First-principles data

Within optB88-vdW//rev-vdW-DF2, Ir(PF3)4 adsorbed on Ir(111) precovered with 3.7 N per nm² (1.61 nm² cell) (remark: the same calculation in rev-vdW-DF2 missed its lab check on clean surfaces; an adsorbed state may be short-lived; it binds differently on the clean surface) is found to have a coverage-induced change in adsorption energy from the clean surface (positive if weaker) of 0.21 eV.

Within r2SCAN+rVV10//rev-vdW-DF2, CH₃* on Mo(110) at an acac precoverage of 2.3 nm⁻² (1.75 nm² cell, acac: acetylacetonate) (remark: the same calculation in rev-vdW-DF2 missed its lab check on clean surfaces; the layer has a lower arrangement that the search missed; the clean surface's cell may differ in width) is found to have a coverage-induced change in adsorption energy from the clean surface (positive if weaker) of 0.02 eV.

HF on F-precovered Rh(111) (11.9 F/nm²) (1.01 nm² cell) was studied in optB88-vdW//rev-vdW-DF2 (remark: the same calculation in rev-vdW-DF2 missed its lab check on clean surfaces; an adsorbed state may be short-lived; it binds differently on the clean surface), where its coverage-induced change in adsorption energy from the clean surface (positive if weaker) equals -0.45 eV.

Ru(acac)2(CO)2 adsorbed on Ru(0001) precovered with 13.2 Al per nm² (1.59 nm² cell, acac: acetylacetonate) was studied in r2SCAN+rVV10//rev-vdW-DF2 (remark: the same calculation in rev-vdW-DF2 missed its lab check on clean surfaces; the surface itself rearranges; the search may have missed a lower arrangement of the layer; it binds differently on the clean surface), where its coverage-induced change in adsorption energy from the clean surface (positive if weaker) equals -0.48 eV.